When FeOsBaO₆ in P-31m is calculated with PBEsol (remark: doubtful), the electronic density of states near the Fermi level (within about 0.4 eV) is 0.459 states/eV per atom.
When KHCl2 in R-3m (on the lattice of KHBr2) is calculated with r2SCAN, the elastic stiffness coefficient c33 is 15.60 GPa, the elastic stiffness coefficient c44 is 2.50 GPa, the Hill-averaged Poisson ratio is 0.196, the longitudinal sound velocity vl (polycrystalline) is 2.507 km s⁻¹, the isotropic aggregate VS is 1.542 km s⁻¹ and the θD from the mean sound velocity is 152.8 K.
We ran PBEsol on Cu₄Ag₃Pt in Pmm2 (-0.75% biaxial strain in the (010) plane) and found that its average volume per atom is 13.8 Å3/atom.
We ran MACE-MPA-0 (machine-learned potential) on Sr3Sc4O9 in R3 and found that its arithmetic mean of the Voigt and Reuss shear moduli is 63.46 GPa, its Hill-averaged Young's modulus is 162.7 GPa, its elastic stiffness coefficient c11 is 232.6 GPa, its elastic stiffness coefficient c12 is 95.31 GPa, its elastic stiffness coefficient c13 is 49.62 GPa and its elastic stiffness coefficient c33 is 264.3 GPa.
When Mn₂TiP₂ in I4/mmm is calculated with SevenNet-l3i5 (machine-learned potential) (remark: doubtful: it relaxed to a cell whose proportions differ from the given one's by over 8%; without LO-TO splitting), the highest Γ-point phonon frequency is 510 cm^-1.
We ran r²SCAN-L on anticotunnite Li₂O and found that its computed E_gap is 6.28 eV. Experimentally, Li2O (Fm-3m) has a band gap of 8.0 eV (single crystal).
When MnB₂SiO₆ in R-3 is calculated with PET-OMat-S (machine-learned potential), the elastic stiffness coefficient c44 is 50.38 GPa, the Hill-averaged Poisson ratio is 0.274, the longitudinal sound velocity vl (polycrystalline) is 8.531 km s⁻¹, the isotropic aggregate VS is 4.760 km s⁻¹ and the θD from the mean sound velocity is 759.9 K.
We ran r²SCAN+D3(BJ) on As₄SO₇ in P-1 (at 3 GPa) (remark: doubtful) and found that its harmonic average of the effective mass of holes over crystal directions is 1.145 mₑ.
When WV₈ in I4/mmm is calculated with HSE06, the electronic density of states near the Fermi level (within about 0.2 eV) is 1.058 states/eV per atom.
When Sn₂NiCu₄Au in Amm2 is calculated with SevenNet-0 (machine-learned potential), the B0 is 125 GPa.
We ran PBEsol+SOC on AlCr₂ScO₆ in R3 and found that its net magnetization is 0.60 Bohr magnetons per atom.
We ran HSE06 on Ta3NbW2Co2 in Pmm2 (on the lattice of Ta3NbW2Ru2) and found that its computed E_gap is 0.00 eV.
We ran PBEsol on BaCoO2 in Cmme and found that its unit-cell edge length a is 5.431 Å, its b is 5.444 Å, its c is 7.658 Å, its theoretical density is 6.696 g cm⁻³, its mean NN distance is 2.147 Å and its minimum first-shell coordination distance d_min of Ba is 2.630 Å.
When Mn₈N in Fm-3m is calculated with r2SCAN (remark: doubtful), the electronic density of states near the Fermi level (within about 0.2 eV) is 0.745 states/eV per atom, the spin polarisation near the Fermi level is -36.52 %, the elastic stiffness coefficient c11 is -79.45 GPa, the elastic stiffness coefficient c12 is 155.2 GPa, the elastic stiffness coefficient c44 is 89.78 GPa and the largest local spin magnetic moment μ_spin is 4.269 μB.
When Si₃C₂Sn in P3m1 (at 4 GPa) is calculated with r2SCAN, the average volume per atom is 14.8 Å3/atom.
We ran HSE06+D3 on C₅H₁₁NO₅ in Cc (at 4 GPa) and found that its computed direct band gap is 6.782 eV.
We ran r2SCAN on Ni7Si in Fm-3m (remark: doubtful) and found that its formation energy from the elements is -0.20 eV per atom.
We ran BLYP on Cu₃MoTe₄ in P-43m and found that its electronic density of states near the Fermi level (within about 0.2 eV) is 0.777 states/eV per atom.
When antifluorite Mg₂Ge is calculated with SevenNet-l3i5+D3(BJ) (machine-learned potential), the average volume per atom is 21.2 Å3/atom.
When CuNi₆Pt in P4/mmm is calculated with MACE-MPA-0 (machine-learned potential), the frequency of the lowest Γ-point optical mode (negative values denote imaginary frequencies) is 114.8 cm^-1.
We ran LDA on Sn₃GaIn₂Ag₂ in C222 (+2% biaxial strain in the (100) plane, other dimensions held) (remark: doubtful) and found that its electronic density of states near the Fermi level (within about 0.2 eV) is 0.350 states/eV per atom.
We ran r²SCAN+SOC on Pd₂WSe₆ in C2/m and found that its electronic density of states near the Fermi level (within about 0.2 eV) is 0.629 states/eV per atom.
We ran PBEsol on PbVGe in P3₁12 and found that its average volume per atom is 18.0 Å3/atom.
We ran HSE06+D3 on Sn₃TiSSe₇ in P3m1 (-1.5% biaxial strain in the (0001) plane) and found that its computed direct band gap is 0.872 eV, its strain energy is 5.231 meV per atom and its average of the two in-plane principal stresses (tension taken as positive) is -2.209 GPa.
We ran LDA on NaFeF3 in Cmcm and found that its net magnetization is 0.80 Bohr magnetons per atom.
When Sr2LaFe3O9 in P-3m1 (-1% biaxial strain in the (0001) plane) is calculated with SevenNet-l3i5 (machine-learned potential), the strain energy is 1.600 meV per atom and the average of the two in-plane principal stresses (tension taken as positive) is -2.164 GPa.
When MnRbFrF₅ in Pmmm is calculated with r²SCAN+rVV10 (remark: doubtful), the harmonic average of the effective mass of holes over crystal directions is 2.625 mₑ.
When akermanite MgCa₂Si₂O₇ is calculated with SCAN, the median of the energy distribution of optical transitions is 11.89 eV.
We ran r2SCAN on FeMnRb₂C₆N₆ in Fm-3m (-1% uniaxial strain along [111]) (remark: doubtful: the cells may be in different spin or electronic states, so their differences needn't come from the stated change) and found that its average volume per atom is 15.6 Å3/atom.
We ran r²SCAN+rVV10 on AlPdZrLi in P4₂/mmc and found that its electronic density of states near the Fermi level (within about 0.4 eV) is 0.433 states/eV per atom.
When AlGaMgS₃Se in P1 is calculated with PBEsol, the average volume per atom is 22.5 Å3/atom.
We ran PET-MAD-S 1.6 (machine-learned potential) on AlV₇N₂ in Fm-3m and found that its formation energy from the elements is -0.65 eV per atom.